{"compound": "CoAuCuSn3", "space_group": "P-3m1", "method": "MACE-MPA-0 (machine-learned potential)", "min. optical phonon freq. at Γ (imag. as negative) [cm⁻¹]": 37.99}
{"compound": "C9H8BrNO", "space_group": "No. 2", "system": "external pressure of 2 GPa", "method": "r2SCAN+D3(BJ)", "min. optical phonon freq. at Γ (imag. as negative) [cm⁻¹]": 61.54}
{"compound": "NbMo3", "space_group": "No. 11", "method": "PET-OMat-S (machine-learned potential)", "min. optical phonon freq. at Γ (imag. as negative) [cm⁻¹]": -90.24}
{"compound": "InAlB2N4", "space_group": "No. 156", "method": "LDA", "min. optical phonon freq. at Γ (imag. as negative) [cm⁻¹]": 83.37}
{"compound": "Mg4HfTiO8", "space_group": "No. 2", "method": "MACE-MPA-0 (machine-learned potential)", "min. optical phonon freq. at Γ (imag. as negative) [cm⁻¹]": -111.7}
{"compound": "Ca3MgO", "space_group": "No. 221", "method": "MACE-MPA-0 (machine-learned potential)", "min. optical phonon freq. at Γ (imag. as negative) [cm⁻¹]": 117.1}
{"compound": "FeCo2Pd", "space_group": "No. 156", "method": "PET-OMat-S (machine-learned potential)", "min. optical phonon freq. at Γ (imag. as negative) [cm⁻¹]": 61.53}
{"compound": "SrAu4Sb4", "space_group": "No. 87", "method": "PBEsol", "min. optical phonon freq. at Γ (imag. as negative) [cm⁻¹]": -26.41}
{"compound": "Ir2Te", "space_group": "P63/mmc", "method": "PBEsol", "min. optical phonon freq. at Γ (imag. as negative) [cm⁻¹]": 61.88}
{"compound": "Pd6CuAl2", "space_group": "No. 69", "method": "MACE-MPA-0 (machine-learned potential)", "min. optical phonon freq. at Γ (imag. as negative) [cm⁻¹]": 87.51}
{"compound": "MnPtNi4", "space_group": "C2/m", "method": "MACE-MPA-0 (machine-learned potential)", "min. optical phonon freq. at Γ (imag. as negative) [cm⁻¹]": 118.1}
{"compound": "Ba2BiO3F", "space_group": "No. 129", "method": "SevenNet-l3i5 (machine-learned potential)", "min. optical phonon freq. at Γ (imag. as negative) [cm⁻¹]": -79.46}
{"compound": "Ti6W5Al", "space_group": "No. 71", "method": "SevenNet-l3i5 (machine-learned potential)", "min. optical phonon freq. at Γ (imag. as negative) [cm⁻¹]": 64.58}
{"compound": "InB3N4", "space_group": "No. 160", "method": "PET-OMAD-S (machine-learned potential)", "min. optical phonon freq. at Γ (imag. as negative) [cm⁻¹]": 123.1}
{"compound": "ScSbSe3", "system": "two-dimensional crystal, isotropic in-plane strain of -0.8%", "method": "PET-OMAD-S (machine-learned potential)", "min. optical phonon freq. at Γ (imag. as negative) [cm⁻¹]": 55.88}
{"compound": "RbCuGeF6", "space_group": "P312", "method": "BEEF-vdW", "min. optical phonon freq. at Γ (imag. as negative) [cm⁻¹]": -44.70}